{"formula": "1T-PtSe2", "sg": "P-3m1", "case": "under +2.4% of biaxial strain in the (0001) plane", "xc": "PBE", "near-Fermi-level density of states (DOS, window half-width ≈ 0.4 eV) [states/eV per atom]": 0.259}
{"formula": "Ag1 Co2 Ta1", "sg": "P4/mmm, No. 123", "xc": "PBE", "near-Fermi-level density of states (DOS, window half-width ≈ 0.4 eV) [states/eV per atom]": 0.403, "G_Hill [GPa]": 96.15, "polycrystalline Young's modulus (Hill) [GPa]": 249.4, "C11 [GPa]": 315.1, "C12 [GPa]": 117.0, "C13 [GPa]": 174.4}
{"formula": "C1 O1 Sc2", "sg": "P-6m2, No. 187", "case": "neutral vacancy on the scandium sublattice (next to 2 C and 3 O), 32-atom cell", "xc": "PBE", "near-Fermi-level density of states (DOS, window half-width ≈ 0.4 eV) [states/eV per atom]": 0.322}
{"formula": "C3 Nb1 Ta2", "sg": "C2/m, No. 12", "case": "titanium dopant on a niobium site, 1 in 5", "xc": "rSCAN", "near-Fermi-level density of states (DOS, window half-width ≈ 0.4 eV) [states/eV per atom]": 0.315}